Computed values

1. amorphous InGaZnO4 of low density (5.24 g/cm³), O atom (bonded to 1 Ga and 2 Zn; 2.72 Å from the defect) at an O vacancy holding one H (charge -1; as H on metal; the missing O was bonded to 2 Ga and 1 Zn; nearest metals Ga at 2.0 Å, Ga at 2.2 Å, In at 2.6 Å, Zn at 2.6 Å and Ga at 3.3 Å): LAK on r2SCAN geometries (remark: such values missed their lab check; a learned potential made the glass; it may ionize in a larger cell; metals trap two of the electrons, and in HSE06 such forms are almost never as stable as charge +1) ¹⁷O quadrupole coupling C_Q (eQV_zz/h) 5.39 MHz